Computed values

compound, space group, case, theory, remark, result
Zn4S2SeTe, Pm, +1.6% uniaxial strain along [100], GGA-PBEsol, doubtful, mean electronic relative permittivity 7.171; long-wavelength refractive index (mean over directions) 2.678
orthorhombic BiSbIn₂O₆, Pmn2₁, -, HLE16, -, mean electronic relative permittivity 4.955; long-wavelength refractive index (mean over directions) 2.226
rhombohedral ScAgSe₂, R3m, uniaxially strained by -1.5% along [0001], r2SCAN+D3(BJ)-ATM, -, mean electronic relative permittivity 8.417; long-wavelength refractive index (mean over directions) 2.901
orthorhombic ordered Rb₀.₅Li₀.₅I, Cmcm, -, GGA-PBEsol, -, mean electronic relative permittivity 3.179; long-wavelength refractive index (mean over directions) 1.783
monoclinic K₃LaBr₆, C2/m, -, GGA-PBEsol, -, mean electronic relative permittivity 2.808; long-wavelength refractive index (mean over directions) 1.676
orthorhombic Li₃VS₂Se₂, Cmm2, -, r2SCAN+D3(BJ)-ATM, -, mean electronic relative permittivity 3.400; long-wavelength refractive index (mean over directions) 1.844
Mg2Zn3S2Te3, Imm2, -, r²SCAN, -, mean electronic relative permittivity 5.982; long-wavelength refractive index (mean over directions) 2.446
TlPN2, Fd-3m, -, GAM, doubtful, mean electronic relative permittivity 7.439; long-wavelength refractive index (mean over directions) 2.728
trigonal Zn₆S₅Te, P3m1, -, EV93, doubtful, mean electronic relative permittivity 5.763; long-wavelength refractive index (mean over directions) 2.401
Rb2K3NaF6, C2, -, GGA-PBEsol, -, mean electronic relative permittivity 2.022; long-wavelength refractive index (mean over directions) 1.422
InAsO4, I41/amd, -, LDA, -, mean electronic relative permittivity 4.030; long-wavelength refractive index (mean over directions) 2.007; birefringence (extraordinary less ordinary index) 0.130
monoclinic BaSr₄N₂Se₂, C2/m, using the BaSr₄N₂S₂ cell parameters, r2SCAN+D3(BJ), doubtful, mean electronic relative permittivity 5.664; long-wavelength refractive index (mean over directions) 2.380
rhombohedral BaMgS₂O₈, R-3, -, r2SCAN+D3(BJ)-ATM, -, mean electronic relative permittivity 2.635; long-wavelength refractive index (mean over directions) 1.623; birefringence (extraordinary less ordinary index) -0.029
GaAlInB2N5, Cm, -, r2SCAN+D3(BJ), -, mean electronic relative permittivity 5.490; long-wavelength refractive index (mean over directions) 2.343
monoclinic Sn₄CdPbS₂Te₄, Cm, -, GGA-PBEsol, doubtful, mean electronic relative permittivity 37.97; long-wavelength refractive index (mean over directions) 6.162
K2Li4PSb, Pmm2, -, GGA-PBEsol, doubtful, mean electronic relative permittivity 6.312; long-wavelength refractive index (mean over directions) 2.512